Computed values

Task: estimate the HSEsol result for GdSnN (space group P4/nmm) (at 0.5 GPa).
Answer: net spin moment 2.19 μB/atom

Q: What does HSEsol give for intermetallic HfTiCu4In2 (space group P4/mmm, #123)?
A: The computed Eg is 0.00 eV.

Task: estimate the DFT-PBEsol result for Nb2VRh (space group P4/mmm).
Answer: bulk modulus B0 217 GPa

Q: What does DFT-r2SCAN give for HfZrVN3 (space group P63mc)?
A: The D(E) averaged from about 0.4 eV below to about 0.4 eV above EF is 0.322 states/eV per atom.

Task: estimate the MS2 result for BaPdGe3 (barium palladium germanide) (space group I4mm, #107) (remark: doubtful: it includes the strain energy of another functional's geometry).
Answer: formation enthalpy -0.62 eV/atom

Q: What does DFT-r2SCAN give for LuCN2F (space group Cmcm, #63)?
A: The atomic volume is 11.3 Å3/atom.

Q: What does rVV10 give for Sn3GeS2Se6 (space group P3m1, #156)?
A: The single-crystal elastic constant C44 is 7.73 GPa and the Poisson's ratio (Voigt–Reuss–Hill average) is 0.309.

Task: estimate the PET-MAD-S 1.6 (machine-learned potential) result for La2Pd4Pt3AuAg2 (space group Pm, #6).
Answer: bulk modulus B0 120 GPa

Q: What does DFT-HSE06 give for pyrite-type GeN2 (space group Pa-3)?
A: The computed lowest direct bandgap is 4.372 eV.

Q: What does DFT-PBEsol give for Ti2CSi MAX phase (remark: without LO-TO splitting)?
A: The highest phonon wavenumber at q = 0 (without LO–TO splitting) is 649 cm-1.

Task: estimate the DFT-PBEsol result for intermetallic TiAu5 (space group Cmmm, #65) (under 20 GPa pressure).
Answer: lowest Γ-point phonon frequency excluding acoustic modes (imaginary reported as negative) 79.61 cm-1

Task: estimate the DFT-r2SCAN result for NaGeO6I (space group P312, #149) (ε_biax = -3% in the (0001) plane, all other strains zero).
Answer: computed lowest direct bandgap 4.093 eV